Computed values

| crystal | space group | system | functional | remark | result |
|---|---|---|---|---|---|
| (101)-oriented MgTi2Ir2 surface | P4/mbm | 10.9 Å thick | PBEsol | - | electronic density of states near the Fermi level (within about 0.2 eV) 0.759 states/eV per atom |
| SnAu | Pm-3m | - | HSE06 | - | electronic density of states near the Fermi level (within about 0.2 eV) 0.361 states/eV per atom; average Fermi velocity 14.87 10⁵ m/s |
| Cu2TiTe3 | P21/m | sheet, 1 layer | r²SCAN+SOC | - | electronic density of states near the Fermi level (within about 0.2 eV) 0.199 states/eV per atom |
| Ta4Rh5 | I4/mmm | - | r²SCAN+SOC | - | electronic density of states near the Fermi level (within about 0.2 eV) 0.812 states/eV per atom |
| (010)-oriented BaRh2In5 surface | Immm | 7.8 Å thick | r²SCAN | - | electronic density of states near the Fermi level (within about 0.2 eV) 0.565 states/eV per atom |
| (110)-oriented MgRhSb surface | F-43m | 8.7 Å thick | r²SCAN | - | electronic density of states near the Fermi level (within about 0.2 eV) 0.535 states/eV per atom |
| (001)-oriented TiNb2Ru6Al3 surface | Immm | 19.4 Å thick | HSE06 | - | electronic density of states near the Fermi level (within about 0.2 eV) 0.253 states/eV per atom |
| (110)-oriented MnAuAg surface | I4mm | 11.8 Å thick | LDA | doubtful | electronic density of states near the Fermi level (within about 0.2 eV) 0.473 states/eV per atom |
| CrMn2Si | Fm-3m | - | r²SCAN | - | electronic density of states near the Fermi level (within about 0.2 eV) 0.637 states/eV per atom; average Fermi velocity 2.390 10⁵ m/s |
| Mg3La4Y | P4/mmm | - | PBEsol | - | electronic density of states near the Fermi level (within about 0.2 eV) 1.175 states/eV per atom; G_H 20.19 GPa; E_VRH 50.94 GPa; c11 50.67 GPa; c12 25.47 GPa; c13 31.04 GPa |
| (100)-oriented Co2PtSi2 surface | P4/mbm | 16.5 Å thick | LDA | doubtful: a missing or small moment may come from starting with too little spin, or none | electronic density of states near the Fermi level (within about 0.2 eV) 0.709 states/eV per atom |
| (100)-oriented Cr2Rh3Pt4 surface | C2/m | 8.1 Å thick | r²SCAN | not the ground state; doubtful | electronic density of states near the Fermi level (within about 0.2 eV) 1.038 states/eV per atom; spin polarization near the Fermi level 47.22 %; max. atomic spin moment m_s 3.447 μB |
| (100)-oriented Pt2Cu surface | Cmcm | 5.6 Å thick | PBEsol | - | electronic density of states near the Fermi level (within about 0.2 eV) 1.407 states/eV per atom |
| (100)-oriented YTi2Co2 surface | I4/mmm | 16.4 Å thick | r²SCAN+rVV10 | - | electronic density of states near the Fermi level (within about 0.2 eV) 0.884 states/eV per atom |
| (100)-oriented CoIn2 surface | Fddd | 6.4 Å thick | r²SCAN | doubtful | electronic density of states near the Fermi level (within about 0.2 eV) 0.439 states/eV per atom; spin polarization near the Fermi level 9.67 % |
| (110)-oriented ScAg2Zn surface | P4mm | 9.4 Å thick | HSE06 | - | electronic density of states near the Fermi level (within about 0.2 eV) 0.498 states/eV per atom |
| hexagonal close-packed tin | - | - | PBEsol | - | electronic density of states near the Fermi level (within about 0.2 eV) 0.508 states/eV per atom; average Fermi velocity 12.50 10⁵ m/s |
| Fe5Al4Si | P4/mmm | - | r²SCAN | doubtful: it relaxed to a cell whose proportions differ from the given one's by over 8% | electronic density of states near the Fermi level (within about 0.2 eV) 0.560 states/eV per atom; spin polarization near the Fermi level -17.99 %; G_H 97.51 GPa; E_VRH 221.6 GPa; c11 250.7 GPa; c12 50.12 GPa |
| (101)-oriented Sr6Sb3O2 surface | I4/mmm | 4.9 Å thick | AM05 | - | electronic density of states near the Fermi level (within about 0.2 eV) 0.705 states/eV per atom |
| Hf6PtSe2 | P-62m | - | HSE06 | - | electronic density of states near the Fermi level (within about 0.2 eV) 0.368 states/eV per atom |
| Y5AuTe4 | I4/m | - | r²SCAN | - | electronic density of states near the Fermi level (within about 0.2 eV) 0.326 states/eV per atom |
| IrPt3Ni3 | R-3 | (0001) surface, 8.6 Å film | PBEsol | - | electronic density of states near the Fermi level (within about 0.2 eV) 1.704 states/eV per atom; spin polarization near the Fermi level -24.44 %; max. atomic spin moment m_s 0.619 μB |
| Zr3ZnO | Cmcm | (110) surface, 12.9 Å film | LDA | - | electronic density of states near the Fermi level (within about 0.2 eV) 0.834 states/eV per atom |
| TaPt | - | (110) film, about 9 Å thick ({11-22} on the underlying hexagonal axes), with Ni for the outermost Pt | SOGGA | - | electronic density of states near the Fermi level (within about 0.2 eV) 0.840 states/eV per atom |
| TaVWSi6 | Fmm2 | (110) surface, 7.9 Å film | r²SCAN+SOC | - | electronic density of states near the Fermi level (within about 0.2 eV) 0.450 states/eV per atom |
| (110)-oriented MgLaNiAl surface | Cmc21 | 7.9 Å thick | r²SCAN+rVV10 | - | electronic density of states near the Fermi level (within about 0.2 eV) 0.696 states/eV per atom |
| YScPd2Ga2 | P-3m1 | - | LDA | - | electronic density of states near the Fermi level (within about 0.2 eV) 0.600 states/eV per atom |
| (110)-oriented YMn4Si2 surface | Cmmm | 14.7 Å thick | LDA | - | electronic density of states near the Fermi level (within about 0.2 eV) 0.853 states/eV per atom |
| Ba3Ag2Zn4 | C2/m | - | PBEsol | - | electronic density of states near the Fermi level (within about 0.2 eV) 0.615 states/eV per atom |
| (010)-oriented Pd3Te2 surface | Ibam | 16.4 Å thick | HSE06 | - | electronic density of states near the Fermi level (within about 0.2 eV) 0.477 states/eV per atom |
| (100)-oriented CuAsSe surface | Pnma | 11.6 Å thick | optB88-vdW | - | electronic density of states near the Fermi level (within about 0.2 eV) 0.053 states/eV per atom |
| (0001)-oriented Pd2Ga2Al surface | P-3m1 | 10.3 Å thick | HSE06 | - | electronic density of states near the Fermi level (within about 0.2 eV) 0.179 states/eV per atom |